{"compound": "bare amorphous HfO₂ substrate", "system": "surface O atom (bonded to H and 2 Hf; 0.5 Å below the adsorbate-free surface's top heavy atom) beside reacted HBr (split into Br (on Hf) and H (on O)), adsorbate coverage of 0.84 per nm²", "method": "HSE06 ΔSCF on r2SCAN+rVV10 geometries", "remark": "its lab check passed, but had no case like this; one small patch, and a learned potential made the glass; other products may be lower", "BE(O 1s) relative to E_vac of the surface prior to adsorption (single-line experimental calibration) [eV]": 537.17, "XPS chemical shift of O 1s from the substrate component [eV]": 1.55}